First-principles data

Within TASK, Ga vacancy near the pseudomorphic In₀.₅Ga₀.₅As/InP(001) interface (8.1 Å into the In₀.₅Ga₀.₅As from interface 1, site bonded to 4 As) (remark: one site in one model; a metastable level in HSE06; the defect moves or rebonds away from this site; a broken-symmetry spin state; the same calculation in HSE06 missed its lab check) is found to have a transition level above valence band of In0.5Ga0.5As (0/-1) of 0.22 eV.
a vacancy on an As site with F incorporated, near the interface of Al₂O₃ on In₀.₅Ga₀.₅As(001) with As termination (1.1 Å inside the In₀.₅Ga₀.₅As from interface 1, where its top As-terminated (001) surface meets Al₂O₃) was studied in hybrid DFT (HSE06) (remark: one site in one model; a metastable level; this method missed its lab check), where its transition level above valence band of In0.5Ga0.5As (+1/0) equals 0.29 eV.
Within hybrid DFT (HSE06), an As vacancy near the interface of pseudomorphic In₀.₅Al₀.₅As on In₀.₅Ga₀.₅As(001) (8.1 angstroms inside the In₀.₅Al₀.₅As from interface 2, at a site with 2 Al and 2 In bonds) (remark: one site in one model; one charge is only metastable; the defect moves or rebonds away from this site; not converged with the cell's size; this method missed its lab check) is found to have a transition level above valence band of In0.5Ga0.5As (-1/-3) of 1.20 eV, a transition level below conduction band of In0.5Ga0.5As (-1/-3) of -0.69 eV, a transition level above valence band of In0.5Al0.5As (-1/-3) of 1.43 eV and a transition level below conduction band of In0.5Al0.5As (-1/-3) of -0.09 eV.